Computed values

When Hf4ZrSe10 [C2/m] is calculated with r2SCAN+D3(BJ), the enthalpy of formation is -1.57 eV per atom.
We ran DFT (PBEsol) on a sheet of PbS and found that its average electron effective mass is 0.15 m_e.
We ran DFT (LDA) on C substituting for N (site 6 of 6) in GaAl5N6 [Cm] (8.33% C) (remark: doubtful: the moment doesn't fit the electron count, so bands are partly filled on this k-mesh) and found that its total spin moment per cell is 0.783 Bohr magnetons and its maximum site-projected spin moment is 0.428 Bohr magnetons.
We ran r2SCAN+rVV10 on the Cs2TiCl3Br3(11-20) surface [R3m] (3.7 Å thin film) and found that its theoretical direct band gap is 2.264 eV.
When the (010) surface of WMo [Cmmm] (6.8 Å film) is calculated with DFT (PBE), the work function φ is 4.73 eV.
We ran DFT (PBE) on ordered Ge0.5Si0.5O2 [P-421m] and found that its average volume per atom is 8.9 Å³ per atom.
We ran PET-OMAD-S (machine-learned potential) on CsKPdCl4 [Imma] and found that its polycrystalline shear wave velocity is 1.520 km/s and its Debye temperature from elastic wave velocities is 157.7 K.
We ran WC on the (110) surface of CsCl-type TlI [Pm-3m] (14.9 Å film) (remark: doubtful: it includes the strain energy of another functional's geometry) and found that its surface energy is 0.13 J m⁻².
We ran PW91 on the (010) surface of Si2N2O [Cmc21] (8.3 Å film) and found that its VBM depth below vacuum is 6.57 eV.
When TaNbC [P3m1] is calculated with DFT (PBE), the enthalpy of formation is -0.61 eV per atom.
When Cu substituting for Li in LiSr4Mg [I422] (substitution level 1/4) is calculated with DFT (PBEsol), the a is 8.451 angstrom, the lattice parameter c is 6.990 angstrom, the average of the 10 shortest interatomic distances from the doping site is 3.477 angstrom and the lattice volume change on a per-atom basis is -2.409 %.
We ran AM05 on a sheet of CoNiBr4 [C2/m] (2 layers) and found that its maximum site-projected spin moment is 2.409 Bohr magnetons.